Computed values

HSE06 at r²SCAN's lattice predicts that a Si–Zn defect pair (SiGa–ZnGa) in beta-Ga2O3 (charge 0, at a 4-fold site of Ga, C1 symmetry, local vibrational mode: the highest of 4, mainly a stretch of O-Si) (remark: its lab check passed, but had no case like this) has a ν_harm of 944 1/cm. optB88-vdW//rev-vdW-DF2 predicts that the reaction NiCp2* → Ni(cyclo[CCHCHCHCH])(Cp)* + H* on Ni/Si-terminated NiSi(111) precovered with 2.6 N(CH3)2 per nm² (1.54 nm² cell) (remark: the same calculation in rev-vdW-DF2 missed its lab check on clean surfaces' barriers) has an activation barrier relative to the adsorbed reactant of 0.70 eV and a ΔΔE_TS (covered − clean, each vs. gas phase) of 0.36 eV. DFT-r2SCAN gives P-4m2 Si3Ge with 1.9×10²⁰ C atoms/cm³ occupying 1.56% of the Ge positions (ordered alloy, periodic array of neutral dopants, at the undoped r2SCAN lattice, no spin-orbit coupling) (remark: the same calculation in HSE06 missed its lab check) a calculated doping-induced band gap change between the host-like band edges of 0.005 eV. LAK on r²SCAN geometries gives an O atom (bonded to 4 In at 2.11 to 2.18 Å) in amorphous In2O3 (defect-free, quenched sample 5) (remark: such values missed their lab check; a learned potential made the glass) a ¹⁷O quadrupole coupling constant (C_Q) of -1.06 MHz.